First-principles data

Calculations on substitutional N on the O site in amorphous In-Ga-O (In:Ga = 1:2) (O site originally coordinated by three Ga atoms at 1.87, 1.88 and 2.04 Å) with HSE (remark: a learned potential made the glass; not checked against measurements, and a related check on crystals missed; a single hole may be bound too weakly; one site in one model) yield a transition level below conduction band (+1/0) of 0.82 eV, a transition level below conduction band (0/-1) of 0.86 eV, a transition level above valence band (+1/0) of 2.14 eV and a transition level above valence band (0/-1) of 2.10 eV. With HSE, we obtain for a single O2 molecule in an interstitial position in low-density (5.24 g/cm³) amorphous InGaZnO4 (void-adjacent site whose q = 0 configuration is triplet O2 with neither O metal-bound) (remark: a learned potential made the glass; not checked against measurements, and a related check on crystals missed; one site in one model; includes a lasting rearrangement of the glass) a transition level below conduction band (0/-2) of 0.41 eV, a transition level below conduction band (0/-1) of 0.60 eV and a transition level below conduction band (-1/-2) of 0.23 eV.